First-principles data

Q: What does PET-OMat-S+D3(BJ) (machine-learned potential) give for a Sb-on-Te substitution in BeZn3Te4 (#215) (on 1 of 16 sublattice sites)?
A: The substitutional energy is 1.28 eV.

Q: What does DFT (LDA) give for RbClF (#139)?
A: The calculated band gap E_g is 3.01 eV.